Computed values

Task: estimate the r²SCAN+rVV10 shifted to the HSE06 gap result for Rb₂Ho₂HfS₆ (No. 12).
Answer: RI (long-wavelength limit) 2.21, clamped-ion dielectric permittivity ε(∞) 4.87, real refractive index (589 nm) 2.33, long-wavelength birefringence 0.148, optical birefringence at 589 nm 0.196 and reciprocal dispersive power 13

Q: What does r²SCAN+rVV10 shifted to the HSE06 gap give for CaGeI₄ (No. 12)?
A: The RI (long-wavelength limit) is 2.34, the clamped-ion dielectric permittivity ε(∞) is 5.47, the real refractive index (589 nm) is 2.51, the long-wavelength birefringence is 0.083, the optical birefringence at 589 nm is 0.122 and the reciprocal dispersive power is 10.

Q: What does r²SCAN shifted to the HSE06 gap+SOC give for BaMgBiH (No. 156)?
A: The RI (long-wavelength limit) is 3.02, the clamped-ion dielectric permittivity ε(∞) is 9.09, the real refractive index (589 nm) is 3.93, the long-wavelength birefringence is 0.255, the optical birefringence at 589 nm is 0.546 and the absorption threshold for vertical transitions at α = 1 μm⁻¹ is 1.85 eV.

Task: estimate the r²SCAN shifted to the HSE06 gap+SOC result for CsBiMgI₆ (No. 149).
Answer: RI (long-wavelength limit) 2.14, clamped-ion dielectric permittivity ε(∞) 4.60, real refractive index (589 nm) 2.42, long-wavelength birefringence 0.085, optical birefringence at 589 nm 0.176 and absorption threshold for vertical transitions at α = 1 μm⁻¹ 2.52 eV

Q: What does r²SCAN shifted to the HSE06 gap give for CsNH₂ (No. 1)?
A: The RI (long-wavelength limit) is 1.64, the clamped-ion dielectric permittivity ε(∞) is 2.68, the real refractive index (589 nm) is 1.67, the long-wavelength birefringence is 0.059, the optical birefringence at 589 nm is 0.088 and the reciprocal dispersive power is 23.

Task: estimate the r²SCAN shifted to the HSE06 gap result for Ge₂Nb₂O₇ (No. 4).
Answer: RI (long-wavelength limit) 2.30, clamped-ion dielectric permittivity ε(∞) 5.28, real refractive index (589 nm) 2.42, long-wavelength birefringence 0.112, optical birefringence at 589 nm 0.137 and absorption threshold for vertical transitions at α = 1 μm⁻¹ 3.06 eV

Task: estimate the r²SCAN shifted to the HSE06 gap result for Li₂CaEuF₈ (No. 82).
Answer: RI (long-wavelength limit) 2.75, clamped-ion dielectric permittivity ε(∞) 7.56, real refractive index (589 nm) 1.24, long-wavelength birefringence 0.828, optical birefringence at 589 nm 0.288 and absorption threshold for vertical transitions at α = 1 μm⁻¹ 0.52 eV

Task: estimate the r²SCAN shifted to the HSE06 gap result for RbK₂CrH₆ (No. 225).
Answer: RI (long-wavelength limit) 1.66, clamped-ion dielectric permittivity ε(∞) 2.76, real refractive index (589 nm) 1.69, reciprocal dispersive power 31, absorption threshold for vertical transitions at α = 1 μm⁻¹ 4.96 eV and calculated absorption onset relative to the band gap 0.19 eV